Relaxed structures from a DFT study of the reaction CoCl2* + H* → CoCl* + HCl* on Si-terminated CoSi2(111) precovered with 10.8 H per nm²

They can include metastable forms and reference structures, such as a clean host or a free molecule. Learned potentials proposed many of the starting structures, and made any amorphous part.

A slab (Co36H12Si72), relaxed in rev-vdW-DF2 with the first 54 atoms held:
120
Lattice="11.3475 0 0 -5.6737 9.8272 0 0 0 27.5" pbc="T T F"
Si 0 2.184 6
Si 3.783 2.184 6
Si 7.565 2.184 6
Si -1.891 5.46 6
Si 1.891 5.46 6
Si 5.674 5.46 6
Si -3.782 8.735 6
Si 0 8.735 6
Si 3.783 8.735 6
Co 1.891 1.092 6.772
Co 5.674 1.092 6.772
Co 9.456 1.092 6.772
Co 0 4.368 6.772
Co 3.783 4.368 6.772
Co 7.565 4.368 6.772
Co -1.891 7.643 6.772
Co 1.891 7.643 6.772
Co 5.674 7.643 6.772
Si 0 0 7.544
Si 3.783 0 7.544
Si 7.565 0 7.544
Si -1.891 3.276 7.544
Si 1.891 3.276 7.544
Si 5.674 3.276 7.544
Si -3.783 6.552 7.544
Si 0 6.552 7.544
Si 3.783 6.552 7.544
Si 1.891 1.092 9.088
Si 5.674 1.092 9.088
Si 9.456 1.092 9.088
Si 0 4.368 9.088
Si 3.783 4.368 9.088
Si 7.565 4.368 9.088
Si -1.891 7.643 9.088
Si 1.891 7.643 9.088
Si 5.674 7.643 9.088
Co 0 0 9.861
Co 3.783 0 9.861
Co 7.565 0 9.861
Co -1.891 3.276 9.861
Co 1.891 3.276 9.861
Co 5.674 3.276 9.861
Co -3.783 6.552 9.861
Co 0 6.552 9.861
Co 3.783 6.552 9.861
Si 0 2.184 10.633
Si 3.783 2.184 10.633
Si 7.565 2.184 10.633
Si -1.891 5.46 10.633
Si 1.891 5.46 10.633
Si 5.674 5.46 10.633
Si -3.782 8.735 10.633
Si 0 8.735 10.633
Si 3.783 8.735 10.633
Si 0.003 0.001 12.19
Si 3.783 0.004 12.183
Si 7.562 0 12.179
Si 1.897 3.274 12.183
Si 5.671 3.273 12.18
Si 9.454 3.277 12.167
Si -3.784 6.552 12.172
Si -0.002 6.555 12.16
Si 3.785 6.551 12.182
Co 7.57 2.182 12.947
Co -1.891 5.46 12.925
Co 1.889 5.466 12.941
Co 0.001 8.732 12.946
Co -0.001 2.189 12.951
Co 3.787 2.187 12.985
Co 5.68 5.46 12.956
Co -3.779 8.731 12.957
Co 3.782 8.735 12.967
Si 1.898 1.098 13.714
Si 5.667 1.096 13.712
Si 9.455 1.106 13.727
Si 0.001 4.372 13.699
Si 3.778 4.365 13.71
Si 7.563 4.364 13.702
Si -1.892 7.646 13.703
Si 1.878 7.641 13.726
Si 5.685 7.64 13.727
Si 0.024 2.223 15.235
Si 7.528 2.202 15.221
Si 1.873 5.437 15.21
Si 5.674 5.42 15.243
Si -1.903 5.462 15.165
Si 3.764 8.748 15.228
Si -0.045 8.76 15.214
Si 3.777 2.197 15.339
Si -3.748 8.759 15.254
Co 5.676 1.082 16.039
Co 3.751 4.402 16.035
Co 1.84 1.088 16.064
Co 9.428 1.1 16.125
Co -0.042 4.386 16.07
Co 7.572 4.381 16.075
Co -1.904 7.613 16.07
Co 1.859 7.648 16.123
Co 5.641 7.651 16.114
Si 7.543 0.002 16.602
Si 11.32 0.005 16.583
Si -1.899 3.289 16.575
Si -0.027 6.547 16.576
Si 3.753 6.563 16.588
Si 7.54 6.557 16.57
Si 3.741 0.011 16.814
Si 1.869 3.266 16.829
Si 5.627 3.28 16.802
H 6.291 0.741 17.505
H 1.897 1.351 17.547
H 9.409 1.835 17.539
H 8.193 3.99 17.513
H -0.051 5.09 17.504
H 3.762 5.116 17.496
H -1.269 7.279 17.508
H 1.234 7.271 17.535
H 6.265 7.278 17.534
H 3.812 -0.001 18.316
H 5.598 3.268 18.308
H 1.903 3.415 18.327
